Calculated properties

## AlB2-type B2Hf
rVV10 results
remark: without LO-TO splitting
highest zone-center phonon frequency: 798 cm⁻¹

## SbSc2Se (space group P4/mmm, #123)
PET-OMAD-S (machine-learned potential) results
remark: without LO-TO splitting
highest zone-center phonon frequency: 270 cm⁻¹

## BeHg2S3 (beryllium mercury sulfide) (space group Imm2, #44)
DFT (r2SCAN) results
remark: without LO-TO splitting
highest zone-center phonon frequency: 535 cm⁻¹

## TaMo5 (space group Cmmm), at 5 GPa
hybrid DFT (HSE06) results
remark: without LO-TO splitting
highest zone-center phonon frequency: 298 cm⁻¹

## ordered Si0.1Ge0.9 (space group I-4m2, #119), under uniaxial strain of +1.6% in the [110] direction
hybrid DFT (HSE06) results
remark: without LO-TO splitting
highest zone-center phonon frequency: 400 cm⁻¹

## Ag2NiSi (silver nickel silicide) (space group P63/mmc, #194)
MACE-MPA-0 (machine-learned potential) results
remark: without LO-TO splitting
highest zone-center phonon frequency: 286 cm⁻¹

## Ba2PdO4 (space group Cmmm)
DFT (PBEsol) results
remark: without LO-TO splitting
highest zone-center phonon frequency: 483 cm⁻¹

## Li2AgZn (space group P4/mmm), at 6 GPa
PET-OMat-S (machine-learned potential) results
remark: without LO-TO splitting
highest zone-center phonon frequency: 422 cm⁻¹